Computed values

r2SCAN molecular dynamics gives a knocked-on silicon atom in disilicon dinitride oxide (sinoite structure with axes ordered c < b < a, struck atom with 3 N and 1 O neighbours, 200-atom supercell at 0 K, kicked along [0.15 0.22 -1], 48° from pointing at a bonded neighbour, on a path that misses the N atom 3.1 Å ahead by 0.8 Å) (remark: this method missed its lab check in oxides; from the kinematics of one head-on collision with a free atom) a minimum Xe ion energy to give the threshold recoil (for any lasting damage) of 102 eV and a minimum electron energy to give the threshold recoil (for any lasting damage) of 505 keV.
r2SCAN molecular dynamics gives a knocked-on carbon atom in silicon carbide (space group #186) (4H stacking, 192-atom box at 0 K, recoil from one of the crystallographically distinct sites, bound to 4 silicon atoms, knock-on direction tilted about 3° from [0001] and 68° from aiming at a bonded neighbour, with the Si atom 3.1 Å ahead lying 0.2 Å off the recoil line) (remark: not checked against measurements; from the kinematics of one head-on collision with a free atom) a minimum Xe ion energy to give the threshold recoil (for any lasting damage) of 303 eV and a minimum electron energy to give the threshold recoil (for any lasting damage) of 373 keV.